Simulation summary

[DFT-HSE06] ScCo (Pm-3m), Al substituting for Co, 1 in 16 (remark: doubtful: the moment doesn't fit the electron count, so bands are partly filled on this k-mesh): calculated energy separation between the highest filled and lowest empty states = 0.000 eV, total spin moment per cell = 5.75 μ_B, highest spin moment of any atom = 1.537 μ_B
[DFT-PBEsol] Gd₃Cu₃Sb₄ (I4̄3d), Si(Sb), 1 in every 16 substituted: calculated energy separation between the highest filled and lowest empty states = 0.000 eV
[DFT-HSE06] PbCdSnTe₃ (P1), Pb(Te)[0] (next to 3 Cd, 2 Pb and 1 Sn), 36-atom supercell: calculated energy separation between the highest filled and lowest empty states = 0.000 eV
[DFT-PBEsol] In₃Ga₄P₃As₄ (R3m), Cd(In) (next to 4 As), 1 in every 9 substituted (remark: doubtful: it relaxed to a cell whose proportions differ from the given one's by over 8%): calculated energy separation between the highest filled and lowest empty states = 0.000 eV
[DFT-HSE06] chalcopyrite zinc tin diarsenide (I4̄2d), Au(Sn), doped with 25% gold: calculated energy separation between the highest filled and lowest empty states = 0.000 eV
[r²SCAN+rVV10] Sn7Ge7Si2 (P3m1), Ga substituting for Ge (site 3 of 7), 1 in 21: calculated energy separation between the highest filled and lowest empty states = 0.000 eV
[DFT-PBEsol] InGa₆AsSb₆ (P1), Asᵢ[0], 42-atom supercell: calculated energy separation between the highest filled and lowest empty states = 0.000 eV
[optB86b-vdW] zinc blende indium(III) arsenide: calculated energy separation between the highest filled and lowest empty states = 0.000 eV
[DD-RSH-CAM] Ag₂VAsO₆ (P1̄), Cd(Ag) (3-fold site), 1 in every 8 substituted: calculated energy separation between the highest filled and lowest empty states = 2.794 eV, total spin moment per cell = 1 μ_B, highest spin moment of any atom = 0.795 μ_B
[DFT-HSE06] Fr₃Cu₃As₂ (R3̄m), Ge(As), 1 in every 8 substituted: calculated energy separation between the highest filled and lowest empty states = 0.685 eV, total spin moment per cell = 1 μ_B, highest spin moment of any atom = 0.181 μ_B
[DD-r²SCANH] alpha-quartz germanium oxide, Ni(Ge), 1 in every 9 substituted: calculated energy separation between the highest filled and lowest empty states = 2.715 eV, total spin moment per cell = 4 μ_B, highest spin moment of any atom = 2.243 μ_B
[HSE12] K2Cr3O10 (P21/c), neutral O vacancy (site 4 of 10), 60-atom cell: calculated energy separation between the highest filled and lowest empty states = 2.307 eV, total spin moment per cell = 2 μ_B, highest spin moment of any atom = 0.891 μ_B
[DFT-HSE06] SrVP₂O₈ (C2/m): calculated energy separation between the highest filled and lowest empty states = 2.787 eV, highest spin moment of any atom = 0.853 μ_B
[DFT-HSE06] Cs2RhF4Cl2 (I4/mmm): calculated energy separation between the highest filled and lowest empty states = 2.015 eV, highest spin moment of any atom = 0.706 μ_B
[vdW-DF-cx] TeSe₅ (C2), Teᵢ[0], 36-atom supercell: calculated energy separation between the highest filled and lowest empty states = 0.155 eV
[DFT-HSE06] stannite-type CZGS, Si(Cu), 1 in every 10 substituted: calculated energy separation between the highest filled and lowest empty states = 0.000 eV
[HSE06+D3(BJ)] Ga4Te3S (P-3m1), Zn substituting for Ga (site 2 of 4), 1 in 24 (remark: doubtful): calculated energy separation between the highest filled and lowest empty states = 0.000 eV
[WC] MgNi4O8 (R-3m) (remark: not the ground state): calculated energy separation between the highest filled and lowest empty states = 0.000 eV
[DFT-PBEsol] Ca₃Ga₂P₄ (C2/c), Pb(Ga), doped with 25% lead: calculated energy separation between the highest filled and lowest empty states = 0.000 eV, calculated largest E_g near the Fermi energy = 0.273 eV
[DFT-HSE06] CsHgAlF₆ (P312), Hᵢ[0], 27-atom supercell: calculated energy separation between the highest filled and lowest empty states = 1.450 eV, total spin moment per cell = 1 μ_B, highest spin moment of any atom = 0.507 μ_B
[DFT (LDA)] Sn₃GeSi₈ (P3m1), V(Si)[0] (site 3 of 8), 48-atom supercell: calculated energy separation between the highest filled and lowest empty states = 0.000 eV
[DFT-HSE06] Na₃MgHP₂O₈ (P1̄), V(P)[0], 45-atom supercell: calculated energy separation between the highest filled and lowest empty states = 3.419 eV, total spin moment per cell = 1 μ_B, highest spin moment of any atom = 0.846 μ_B
[DFT (LDA)] CdHg3SeTe3 (R3m), Bi substituting for Te, 1 in 12: calculated energy separation between the highest filled and lowest empty states = 0.000 eV
[DFT (LDA)] Ge5Si9C2 (Pm), Al substituting for Si (site 4 of 9), 1 in 18: calculated energy separation between the highest filled and lowest empty states = 0.000 eV
[LAK] ordered Y₃Sc₀.₅Al₀.₅N₄ (R3̄m), Nᵢ[0], 48-atom supercell: calculated energy separation between the highest filled and lowest empty states = 0.000 eV
[DFT-HSE06] V₃Zn₂N (P4₁32), Zn(V)[0], 24-atom supercell: calculated energy separation between the highest filled and lowest empty states = 0.000 eV
[r²SCAN+rVV10] Zr₃RuZn₂ (P3̄m1), Hg(Zn), 1 in every 12 substituted: calculated energy separation between the highest filled and lowest empty states = 0.000 eV
[RS-DDH] calcium titanate-type magnesium aluminum oxide, Fe(Mg), 1 in every 6 substituted: calculated energy separation between the highest filled and lowest empty states = 5.712 eV, total spin moment per cell = 4 μ_B, highest spin moment of any atom = 3.682 μ_B
[GW (G0W0 from r²SCAN)] AgC4N3 (Ima2), B substituting for N (site 2 of 2), 16.7% B: calculated energy separation between the highest filled and lowest empty states = 2.853 eV
[rVV10] ordered W₀.₂₅Mo₀.₇₅Se₁.₅Te₀.₅ (P6̄m2), Xeᵢ[0], 36-atom supercell: calculated energy separation between the highest filled and lowest empty states = 0.154 eV
[HLE16] RbFeO₆I (P312), Arᵢ[0], 27-atom supercell: calculated energy separation between the highest filled and lowest empty states = 0.000 eV
[DFT-HSE06] Sn5Ge4Si7 (Pm), neutral Ge vacancy (site 3 of 4), 32-atom cell: calculated energy separation between the highest filled and lowest empty states = 0.000 eV